Calculated properties

Calculations on the reaction CoCp(CO)2 → Co(C5H5)(CO)* + CO (neutral ligand's displacement) on OH-terminated α-Al2O3(0001) with a bridging-OH coverage of 15.3 per nm² (1.37 nm² cell) with r²SCAN+rVV10 (remark: a structure isn't fully relaxed; its electronic state is in doubt) yield a Bader net atomic charge on the reacting O atom, transition state of -1.45 e, a Bader net atomic charge on the reacting Co atom, transition state of 0.87 e and a Bader net atomic charge on the reacting C atom, transition state of 1.05 e. Calculations on the etch step (*O)2SiF2 + Cl2(g) → (*O)SiClF2 + *OCl (Cl2 breaking the Si-O back bond; once the site has reacted with 1 HF) on amorphous SiO2 surface with 1.4 free OH/nm² (at the Si that starts bonded to F at 1.58, F at 1.58, O at 1.59 and O at 1.61 Å, whose 1.61 Å bond breaks, 1.45 nm² cell) with r²SCAN+rVV10 (remark: one patch of a glass that a learned potential made; one site of one small amorphous model; other bonds change too; the surface is metastable, as it has a lower form; charges from the smooth valence density) yield a partial charge (Bader) on the reacting oxygen at the transition state of -1.27 e and a partial charge (Bader) on the reacting silicon at the transition state of 3.20 e. With r²SCAN+rVV10, we obtain for the etch step *Hf + *OH + HF(g) + NH3(g) → *Hf-F + H2O(g) + NH3(g) (HF turning OH into H2O, with NH3 as the proton's relay) on hydroxylated monoclinic HfO2(001), with 7.6 bridging OH per nm² (1.06 nm² cell) (remark: the saddle covers only a later part of the step) a QTAIM charge of the reacting O atom in the transition state of -1.30 e, a QTAIM charge of the reacting F atom in the transition state of -0.77 e and a QTAIM charge of the reacting N atom in the transition state of -1.14 e. With r²SCAN+rVV10, we obtain for the etch step *IrO2 + *O → IrO3(g) (the Ir is an adatom, and takes O from the terrace) on Ir(111) with 8.8 O per nm² on its terrace (1.02 nm² cell) (remark: its electronic state is in doubt) a QTAIM charge of the reacting O atom in the transition state of -0.76 e.